Calculated properties

| Formula | Space group | System | Functional | Electron affinity [eV] |
|---|---|---|---|---|
| ordered Ga<sub>0.75</sub>Al<sub>0.25</sub>P<sub>0.75</sub>As<sub>0.25</sub> (11-20) | R3m | 3.9 Å film | PBE | 3.60 |